r2SCAN+rVV10 gives amorphous Sn74Ga26 oxide (remark: a learned potential made the glass) a volumetric mass density of 6.419 g/cc, an E-modulus of 144 GPa, a cation coordination number (mean) of 5.70, a bond length averaged over all bonds of 2.037 angstrom and a formation energy of -1.80 eV/atom.